Calculated properties

formula; case; functional; remark; result
antiparallel bilayer of CaBr₂ in the CdI₂ structure undergoing interlayer sliding from AbC AcB to AbC BaC stacking; registry given bottom first, anions in caps; LDA; not checked against measurements; "lattice constant (fixed at the lone layer's) 4.115 Å; change in the electrostatic potential step (vacuum above minus below) 82.8 mV; switchable 2D polarization (half the magnitude of the change in the vertical dipole per area) 0.367 pC/m; sliding barrier 14.69 meV per unit cell; sliding barrier per area 1.002 meV/Å²; peak interlayer shear stress 220 MPa"
parallel bilayer of H-WTe2 on HfS2 sliding from AbC AbA to AbC BcB stacking; site order bottom to top, uppercase = anion, coherently strained layers; LDA; not checked against measurements; lattice constant 3.516 Å